First-principles data

Crystal, Theory, Remark, Thermochemical reaction threshold ΔE(0 K) [eV]
the gas-phase dissociative electron attachment e⁻ + BF3(OH2) → BF2(OH2) + F⁻, CCSD(T)//ωB97X-D3(BJ), not checked against measurements, 4.08
the gas-phase dissociative electron attachment e⁻ + PtCl4 → PtCl3 + Cl⁻, B2GP-PLYP-D3(BJ)//ωB97X-D3(BJ), not checked against measurements, -1.57
gas-phase ion-pair formation e⁻ + CuCp(CO) → CuCp⁻ + CO⁺ + e⁻, r²SCAN-D4//ωB97X-D3(BJ), not checked against measurements; a structure keeps a stray imaginary mode, 15.39
gas-phase ion-pair formation e⁻ + RuCp(CO) → RuCp⁻ + CO⁺ + e⁻, CCSD(T)//ωB97X-D3(BJ), not checked against measurements; some of this molecule's thresholds have a large triples correction; a ground state's spin is unsure, 15.79
fragmentation of an isolated GeCl4(NH3) molecule into GeCl4⁻ and NH3 upon electron attachment, r²SCAN-D4//ωB97X-D3(BJ), not checked against measurements, -1.90
the gas-phase dissociative electron attachment e⁻ + RuI(CO)2 → Ru(CO)2⁻ + I, CCSD(T)//ωB97X-D3(BJ), not checked against measurements, 1.36
"dissociative electron ionisation of an isolated HCOCl molecule giving neutral HCO, Cl⁺ and 2 outgoing electrons", r²SCAN-D4//ωB97X-D3(BJ), not checked against measurements, 16.60
gas-phase dissociative ionization e⁻ + Zn(SMe) → Zn + SMe⁺ + 2 e⁻, CCSD(T)//ωB97X-D3(BJ), not checked against measurements, 10.17